TaRhCoCd intermetallic (space group I-4m2, #119), in the TaRhCoZn lattice | PBEsol | calculated band gap 0.00 eV